Simulation summary

Within PBEsol, a (10-10)-oriented surface of rhombohedral BaCu2Al [#166] (film 3.7 angstroms in thickness) is found to have a computed band gap of 0.00 eV. A sheet of orthorhombic Pb3CdSSe3 [#44] (2-layer) was studied in SCAN, where its computed band gap equals 1.00 eV. Within HSE06, the (110) surface of IrCoCuAl [F-43m] (8.2 Å film) is found to have a computed band gap of 0.00 eV. tetragonal Au8Sn [#139] was studied in PBEsol+D3(BJ)-ATM, where its computed band gap equals 0.00 eV. tetragonal Ta4W5 [#139] was studied in HSE06, where its computed band gap equals 0.00 eV. Within r2SCAN, CePdP [P63/mmc] is found to have a computed band gap of 0.00 eV. Within vdW-DF3-opt2, A15 Cr3Ir is found to have a computed band gap of 0.00 eV. In experiments on it, the band gap is 0 eV (a metal, no gap). A (0001)-oriented surface of hexagonal Cu3Al [#194] (film 8.4 angstroms in thickness) was studied in r²SCAN+D3(BJ)-ATM, where its computed band gap equals 0.00 eV. A (100)-oriented surface of tetragonal Ta5Mo2 [#139] (film 8.1 angstroms in thickness) was studied in PBEsol, where its computed band gap equals 0.00 eV. Cs4Na2Li2Te3Se [Fmm2] was studied in HSE06, where its computed band gap equals 3.09 eV. A sheet of monoclinic ZrPt4S5Se5 [#8] (2-layer) was studied in r²SCAN+D3(BJ)-ATM, where its computed band gap equals 0.81 eV. A (110) film of Co2AlSi (≈8-Å-thick layer with the outermost Al substituted by In, indices in the ordered crystal's lattice basis) was studied in HSE06, where its computed band gap equals 0.00 eV. Within HSE06, YBiSb4O8BrCl [I4mm] is found to have a computed band gap of 1.48 eV. A (100)-oriented surface of tetragonal Tl4InBr5 [#87] (film 15.5 angstroms in thickness) was studied in HSE12s+SOC, where its computed band gap equals 2.44 eV. Within OFR2, Zn2AlIn2MnS8 [C2/m] is found to have a computed band gap of 0.00 eV. Within HSE06, a (100)-oriented surface of tetragonal MnPt7Ge2 [#139] (film 5.9 angstroms in thickness) is found to have a computed band gap of 0.00 eV. Within vdW-DF3-opt1, hexagonal YRhIn [#189] is found to have a computed band gap of 0.00 eV. Within PBEsol, rhombohedral SrMnF6 [#166] is found to have a computed band gap of 2.24 eV. Within HSE12s, a (110)-oriented surface of tetragonal MgHf4N5 [#87] (film 10.0 angstroms in thickness) is found to have a computed band gap of 0.00 eV. Within HSE03, a (110)-oriented surface of tetragonal Ti2Pd2GaBi [#122] (film 6.5 angstroms in thickness) (remark: doubtful: the run may have ended in a false, metastable or unconverged electronic or spin state) is found to have a computed band gap of 0.00 eV. The (10-11) surface of HfV6Sn6 [P6/mmm] (4.1 Å film) was studied in HSE06, where its computed band gap equals 0.00 eV. Within HSE06, a (001) film of indium(II) selenide (InSe) (around 9 angstroms thick, outermost indium swapped out for lead) is found to have a computed band gap of 0.00 eV. A (110) film of TiPt2Al (film thickness ~8 Å) was studied in HSE12s, where its computed band gap equals 0.00 eV. A sheet of monoclinic PtNb2Te6 [#12] (1-layer) was studied in HSE06, where its computed band gap equals 0.00 eV.